Simulation summary

formula, symmetry, system, functional, remark, result
zirconium disilicide, "Cmcm, #63", "Zn in solid solution, rich limits from the elemental reference phases or the onset of spontaneous vacancy formation, neglecting secondary compound phases", optB86b-vdW on r²SCAN geometries, not checked against measurements, "activation energy for interstitial diffusion at equilibrium under Zr-rich conditions, referenced to the most stable site 4.53 eV; activation energy for interstitial diffusion at equilibrium under Si-rich conditions, referenced to the most stable site 3.53 eV"
rhodium silicide, "Pnma, #62", "Ag in solid solution, rich limits from the elemental reference phases or the onset of spontaneous vacancy formation, neglecting secondary compound phases", optB86b-vdW on r²SCAN geometries, not checked against measurements, "activation energy for interstitial diffusion at equilibrium under Rh-rich conditions, referenced to the most stable site 2.94 eV; activation energy for interstitial diffusion at equilibrium under Si-rich conditions, referenced to the most stable site 4.08 eV"